DFT results

* clean Ru(0001) surface, reaction Hf(NMe2)4 → C8H23HfN4* + H* (by C-H scission; Hf(NMe2)4 = tetrakis(dimethylamido)hafnium) at a full inhibitor layer of butanethiol (bound by BuSH → C4H9S* + ½ H2; 5.7 per nm²), less one molecule per cell,, 1.57 nm² cell: r2SCAN+rVV10 (remark: an unconfirmed saddle) q_Bader of the reacting Ru atom at the transition state 0.01 e, q_Bader of the reacting C atom at the transition state 0.57 e, q_Bader of the reacting H atom at the transition state -0.21 e